Simulation summary

## Ga2Co3Mn [#65]
SevenNet-0 (machine-learned potential) results
average volume per atom: 11.8 Å3/atom

## Cu2Pt3Mo [#123]
EAM (force field) results
lowest zone-centre optic mode frequency (negative when imaginary): 55.65 1/cm